GaGeSb in P-3m1 by HSE → formation energy -0.08 eV per atom